{"formula": "HfO2", "sg": "Pca21, #29", "case": "Zr–Y complex (Zr_Hf–Y_Hf), charge 0, spin 1/2, about C1 symmetry, nucleus: O with 3 Hf at 2.13 to 2.25 Å and 1 O at 2.35 Å, with the most spin", "xc": "PBEsol on HSE06 geometries", "remark": "the electron may be partly the host's own", "isotropic ¹⁷O hyperfine coupling a [MHz]": -27.5, "axial ¹⁷O hyperfine coupling b (A∥ = a + 2b) [MHz]": -67.6, "quadrupole coupling eQVzz/h of ¹⁷O [MHz]": -6.01, "net spin on the atom (in its Voronoi cell) [electrons]": 0.440}
{"formula": "alpha-Al2O3", "case": "vanadium substitutional on Al, charge 0, spin 1, about C3 symmetry, nucleus: O with 3 Al at 1.84 to 1.97 Å and 1 V at 1.95 Å, 1.95 Å from the atom with the most spin, mean of 3 alike", "xc": "PBEsol on HSE06 geometries", "isotropic ¹⁷O hyperfine coupling a [MHz]": 3.87, "axial ¹⁷O hyperfine coupling b (A∥ = a + 2b) [MHz]": -1.54, "quadrupole coupling eQVzz/h of ¹⁷O [MHz]": 1.85, "net spin on the atom (in its Voronoi cell) [electrons]": 0.038}
{"formula": "HfZrO4", "sg": "Pc, #7", "case": "N–Al complex (N_O–Al_Hf), polar orthorhombic phase, Hf and Zr in alternate (001) planes, charge +3, spin 1/2, on the O site with 2 Hf and 1 Zr at a mean 2.11 Å, about C1 symmetry, nucleus: O with 1 Al at 1.89 Å, 1 Hf at 2.15 Å and 2 Zr at 2.23 to 2.28 Å, 2.61 Å from the atom with the most spin", "xc": "DD-PBE0 on HSE06 geometries", "isotropic ¹⁷O hyperfine coupling a [MHz]": -0.75, "axial ¹⁷O hyperfine coupling b (A∥ = a + 2b) [MHz]": -1.97, "quadrupole coupling eQVzz/h of ¹⁷O [MHz]": -1.84, "net spin on the atom (in its Voronoi cell) [electrons]": 0.010}
{"formula": "m-ZrO2", "case": "Hf–Al complex (Hf_Zr–Al_Zr), charge 0, spin 1/2, about C1 symmetry, nucleus: O with 1 Al at 2.11 Å and 2 Zr at 2.32 to 2.33 Å, with the most spin", "xc": "r2SCAN on HSE06 geometries", "remark": "a lower, rearranged state exists; in a test radical the isotropic part was over 25% off the all-electron value", "isotropic ¹⁷O hyperfine coupling a [MHz]": -97.1, "axial ¹⁷O hyperfine coupling b (A∥ = a + 2b) [MHz]": -120}
{"formula": "HfSiO4", "sg": "I41/amd, #141", "case": "H–F complex (H_i–F_O), charge -1, spin 1/2, about C1 symmetry, nucleus: O with 1 Si at 1.67 Å and 2 Hf at 2.09 to 2.14 Å, 4.73 Å from the atom with the most spin", "xc": "DD-PBE0 on HSE06 geometries", "remark": "this charge is never the stable one", "isotropic ¹⁷O hyperfine coupling a [MHz]": -8.41, "axial ¹⁷O hyperfine coupling b (A∥ = a + 2b) [MHz]": -0.94, "quadrupole coupling eQVzz/h of ¹⁷O [MHz]": 2.59, "net spin on the atom (in its Voronoi cell) [electrons]": 0.005}